Computed values

Calculations on monoclinic sodium carbonate (+2% biaxial strain parallel to (010)) with PBE yield a longest distance from C to its first shell of neighbours of 1.305 Å and a strain normal to the (010) plane of -1.034 %.

Calculations on ordered ZrSe1.5S0.5 (space group Cm, #8) (+1% biaxial strain parallel to (100)) with PBE+D3(BJ) yield a volume of 24.0 Å³/atom.

Calculations on Ca2NI (space group R-3m, #166) (uniaxially strained by -3% along [11-20], zero transverse strain) with PBEsol+D3(BJ) yield an energy relative to the unstrained cell of 8.694 meV/atom and a uniaxial stress, positive in tension of -4.540 GPa.

Calculations on TiFePt3Ni3 (space group P-4m2) (on the lattice of CoFePt3Ni3) with PBE yield a mean distance to the nearest neighbour of 2.589 Å and a mean distance from the Ti site to its 12 nearest neighbours of 2.684 Å.